Q: What does r2SCAN+rVV10//rev-vdW-DF2 give for the reaction Rh(C2H4)2(Cp)* → Rh(C2H4)(Cp)* + C2H4* on Rh(211) precovered with 7.9 NH per nm² (1.78 nm² cell) (remark: the same calculation in rev-vdW-DF2 missed its lab check on clean surfaces' barriers; the layer rearranges into a higher form than its reference, and a lower one may exist; the slab's lower magnetic state isn't used)?
A: The forward activation barrier from the adsorbed reactant is 0.61 eV.

Q: What does RPBE//rev-vdW-DF2 give for the elementary step Zn(C2H5)F* + * → Zn(C2H5)* + F* on Pt(111)?
A: The forward activation barrier from the adsorbed reactant is 0.17 eV and the transition-state energy referenced to the vapour-phase reactant is -0.02 eV.

Q: What does rev-vdW-DF2 give for the reaction SiH* → H* + Si* on Si-terminated Mo3Si(110) precovered with 8.9 C per nm² (slab cell with a surface area of 1.35 nm²) (remark: this method missed its lab check on clean surfaces' barriers; the surface itself rearranges; the layer rearranges into a higher form than its reference, and a lower one may exist; the barrier may be far too high, as the path may not begin at the reactant's lowest pose; may include a further rebuilding of the surface)?
A: The forward activation barrier from the adsorbed reactant is 0.82 eV.

Task: estimate the optB88-vdW//rev-vdW-DF2 result for the splitting of surface-bound SiH3OCH3 into surface-bound CH3O and SiH3 on the Si-terminated (210) face of HfSi (b shortest, a longest) (remark: the same calculation in rev-vdW-DF2 missed its lab check).
Answer: forward activation barrier from the adsorbed reactant 0.24 eV and transition-state energy referenced to the vapour-phase reactant -1.40 eV

Task: estimate the r2SCAN+rVV10//rev-vdW-DF2 result for the reaction Ni(CH2CHCH2)2* → Ni(CH2CHCH2)* + CH2CHCH2* on Ni-terminated δ-Ni2Si(100) (axes b < a < c) precovered with 6.7 CH3 per nm² (slab cell with a surface area of 1.05 nm²) (remark: the same calculation in rev-vdW-DF2 missed its lab check on clean surfaces' barriers; the layer rearranges into a higher form than its reference, and a lower one may exist; DFT didn't follow the whole path).
Answer: forward activation barrier from the adsorbed reactant 1.44 eV and transition-state energy referenced to the vapour-phase reactant 0.89 eV

Q: What does optB88-vdW//rev-vdW-DF2 give for the step with initial state cyclo[CCCHCH(O)CH]* and final state CHCCCHCHO* on Ir (100) (remark: the same calculation in rev-vdW-DF2 missed its lab check)?
A: The forward activation barrier from the adsorbed reactant is 1.01 eV.

Q: What does r2SCAN+rVV10//rev-vdW-DF2 give for the reaction CpH* → cyclo[CCH2CHCHCH]* + H* on Hf/N-terminated HfN(100) (remark: the same calculation in rev-vdW-DF2 missed its lab check)?
A: The forward activation barrier from the adsorbed reactant is 1.83 eV and the transition-state energy referenced to the vapour-phase reactant is -0.44 eV.

Q: What does RPBE//rev-vdW-DF2 give for the reaction Al(CH3CH(CH2)CH3)(dmap)* → Al(dmap)* + CH3CH(CH2)CH3* on Al/Cu-terminated η2-CuAl(001) (axes b < c < a) (dmap: 1-dimethylamino-2-propoxide)?
A: The forward activation barrier from the adsorbed reactant is 0.79 eV.

Q: What does r2SCAN+rVV10//rev-vdW-DF2 give for the reaction Al(CH3CH(CH2)CH3)3* → Al(CH3CH(CH2)CH3)2* + CH3CH(CH2)CH3* on Al/Sc-terminated Al3Sc(111) precovered with 2.5 (Cp) per nm² (slab cell with a surface area of 2.03 nm²) (remark: the same calculation in rev-vdW-DF2 missed its lab check on clean surfaces' barriers; the surface itself rearranges)?
A: The forward activation barrier from the adsorbed reactant is 0.87 eV.

Q: What does rev-vdW-DF2 give for the reaction Mo(N(CH3)2)4* → Mo(N(CH3)2)3* + N(CH3)2* on Mo(110) precovered with 14.3 Zn per nm² (1.75 nm² cell) (remark: this method missed its lab check on clean surfaces' barriers; DFT didn't follow the whole path)?
A: The forward activation barrier from the adsorbed reactant is 0.94 eV and the transition-state energy referenced to the vapour-phase reactant is -0.03 eV.

Task: estimate the RPBE//rev-vdW-DF2 result for the dissociation of adsorbed Si2H6 into adsorbed SiH3SiH2 and H on Co/Si-terminated CoSi(100) with 8.5 preadsorbed Cl atoms per nm² (slab cell with a surface area of 1.17 nm²) (remark: the surface itself rearranges; it may split as it lands; the layer rearranges into a higher form than its reference, and a lower one may exist; the reactant is unbound in this method, so this means little).
Answer: forward activation barrier from the adsorbed reactant 2.20 eV

Q: What does RPBE//rev-vdW-DF2 give for the reaction Ru(cymene)(chd)* → Ru(chd)* + cymene* on Ru(10-15) (chd: 1,3-cyclohexadiene, cymene: p-cymene) (remark: an adsorbate's ring lies on the surface, and has nearly left its metal; the barrier may be too low, as DFT didn't follow the whole path)?
A: The forward activation barrier from the adsorbed reactant is 0.78 eV.

Task: estimate the rev-vdW-DF2 result for the surface step SiI3OC(CH3)(CHC(CH3)(O))* → acac* + SiI3* on the Co/Si-terminated CoSi2(110) surface (acac: acetylacetonate) (remark: this method missed its lab check; a lower, chelated state may have been missed; a lower path, on which other bonds change too, may exist).
Answer: forward activation barrier from the adsorbed reactant 0.54 eV

Task: estimate the RPBE//rev-vdW-DF2 result for CH3C(CH2)CH3(ads) → CH3C(CH)CH3(ads) + H(ads) on RuAl(110) with mixed Al/Ru termination.
Answer: forward activation barrier from the adsorbed reactant 0.34 eV and transition-state energy referenced to the vapour-phase reactant 0.15 eV

Task: estimate the optB88-vdW//rev-vdW-DF2 result for HCHO* → CH2* + O* on the Al-terminated NiAl(100) surface (remark: the same calculation in rev-vdW-DF2 missed its lab check).
Answer: forward activation barrier from the adsorbed reactant 0.64 eV and transition-state energy referenced to the vapour-phase reactant -2.17 eV

Q: What does optB88-vdW//rev-vdW-DF2 give for chlorine loss from adsorbed SiCl2CH3 (SiCl2CH3* → SiClCH3* + Cl*) on the Mo/Si-terminated (110) slab of tetragonal MoSi2 (remark: the same calculation in rev-vdW-DF2 missed its lab check)?
A: The forward activation barrier from the adsorbed reactant is 0.05 eV.

Q: What does RPBE//rev-vdW-DF2 give for the reaction C2H6* → 2 CH3* on Al-terminated D023-ZrAl3(110)?
A: The forward activation barrier from the adsorbed reactant is 2.79 eV and the transition-state energy referenced to the vapour-phase reactant is 2.87 eV.

Task: estimate the optB88-vdW//rev-vdW-DF2 result for SiFN(CH3)2* → SiN(CH3)2* + F* on the Si-terminated Mo5Si3(110) surface (remark: the same calculation in rev-vdW-DF2 missed its lab check).
Answer: forward activation barrier from the adsorbed reactant 0.72 eV

Task: estimate the rev-vdW-DF2 result for CHCCHC(ads) → CCHCC(ads) + H(ads) on Al/Cu-terminated θ-CuAl2(101) (remark: this method missed its lab check).
Answer: forward activation barrier from the adsorbed reactant 1.59 eV

Task: estimate the r2SCAN+rVV10//rev-vdW-DF2 result for iodine loss from adsorbed TiI4 (TiI4* → TiI3* + I*) on the Si-terminated C54-TiSi2(111) slab carrying 3.7 preadsorbed N(CH3)2/nm² (slab cell with a surface area of 1.36 nm²) (remark: the same calculation in rev-vdW-DF2 missed its lab check on clean surfaces' barriers; the surface itself rearranges; the layer rearranges into a higher form than its reference, and a lower one may exist).
Answer: forward activation barrier from the adsorbed reactant 1.52 eV and transition-state energy referenced to the vapour-phase reactant 0.60 eV

Q: What does optB88-vdW//rev-vdW-DF2 give for the reaction SiH2I2* → SiHI2* + H* on Si-terminated tetragonal WSi2(112) precovered with 6.4 CH per nm² (1.24 nm² cell) (remark: the same calculation in rev-vdW-DF2 missed its lab check on clean surfaces' barriers; the surface itself rearranges; the layer rearranges into a higher form than its reference, and a lower one may exist; the saddle is mainly another motion than the bond's breaking)?
A: The forward activation barrier from the adsorbed reactant is 0.68 eV, the transition-state energy relative to the separately adsorbed products is 1.64 eV and the E_TS(covered) − E_TS(clean), both relative to the gas phase is 0.43 eV.